First-principles data

According to r2SCAN+U+rVV10, V2SCl3 (C2/c, No. 15) has a mass density of 3.37 g cm⁻³ and an energy relative to competing phases of 95 meV atom⁻¹. At the r²SCAN level, GaTaO4 (I4_1/a, No. 88) shows a mass density of 8.74 g cm⁻³, an energy relative to competing phases of 30 meV atom⁻¹ and a cohesive energy per atom of 6.35 eV per atom. According to r²SCAN, BaAu2O4 (I4_1/a, No. 88) has a mass density of 9.18 g cm⁻³, an energy relative to competing phases of -226 meV atom⁻¹ and a cohesive energy per atom of 4.07 eV per atom. At the r²SCAN level, BeZn2P2 (P4_2/nmc, No. 137) shows a mass density of 4.06 g cm⁻³, an energy relative to competing phases of 30 meV atom⁻¹ and a cohesive energy per atom of 2.97 eV per atom. According to r²SCAN, ilmenite CdSnO3 (R-3, No. 148) has a mass density of 7.13 g cm⁻³, an energy relative to competing phases of 1 meV atom⁻¹ and a cohesive energy per atom of 4.21 eV per atom. Measurements on CdSnO3 (perovskite type, Pnma) find a density of 7.615 g/cm³ (X-ray cell volume). According to r²SCAN, Na3BO3 (R-3c, No. 167) has a mass density of 2.51 g cm⁻³, an energy relative to competing phases of 79 meV atom⁻¹ and a cohesive energy per atom of 4.63 eV per atom. At the r²SCAN level, AgCoCrS3 (P3m1) shows a mass density of 4.79 g cm⁻³, an energy relative to competing phases of 51 meV atom⁻¹ and a cohesive energy per atom of 3.96 eV per atom. According to r2SCAN+rVV10, Cs2HgSnPo4 (I-42m, No. 121) has a mass density of 7.20 g cm⁻³ and a cohesive energy per atom of 2.52 eV per atom.